DFT results

CCSD(T)//ωB97X-D3(BJ) predicts that the gas-phase dissociative electron attachment e⁻ + GeMe3(NH2) → GeMe2(NH2) + CH3⁻ (remark: not checked against measurements) has a 0 K thermochemical limit for the reaction of 3.33 eV.

PBE0-D3(BJ)//ωB97X-D3(BJ) predicts that the gas-phase dissociative electron attachment e⁻ + Al(tBu)Cl2 → AlCl2⁻ + tBu (remark: not checked against measurements) has a 0 K thermochemical limit for the reaction of 0.58 eV.

PBE0-D3(BJ)//ωB97X-D3(BJ) predicts that the Cl⁻ + GaO⁺ ion-pair channel of gas-phase GaOCl under electron impact (remark: not checked against measurements) has a 0 K thermochemical limit for the reaction of 9.89 eV.

r2SCAN-D4//ωB97X-D3(BJ) predicts that the gas-phase dissociative ionization e⁻ + AsH2I → AsHI⁺ + H + 2 e⁻ (remark: not checked against measurements) has a 0 K thermochemical limit for the reaction of 11.41 eV.

ωB97M-V//ωB97X-D3(BJ) predicts that the gas-phase dissociative ionization e⁻ + GaH3(PH3) → GaH2(PH3)⁺ + H + 2 e⁻ (remark: not checked against measurements) has a 0 K thermochemical limit for the reaction of 9.32 eV.

CCSD(T)//ωB97X-D3(BJ) predicts that the gas-phase DEA channel C2F5Cl + e⁻ → CF2Cl + CF3⁻ (parent molecule: chloropentafluoroethane) (remark: not checked against measurements) has a 0 K thermochemical limit for the reaction of 2.25 eV.

CCSD(T)//ωB97X-D3(BJ) gives the gas-phase EI fragmentation pathway Mo(NH2)3 + e⁻ → [Mo(NH2)2]⁺ + NH2 + 2e⁻ (remark: not checked against measurements) a 0 K thermochemical limit for the reaction of 10.48 eV.

B2GP-PLYP-D3(BJ)//ωB97X-D3(BJ) gives the gas-phase ion-pair formation e⁻ + BiPh3 → BiPh2⁺ + Ph⁻ + e⁻ (remark: not checked against measurements) a 0 K thermochemical limit for the reaction of 8.33 eV.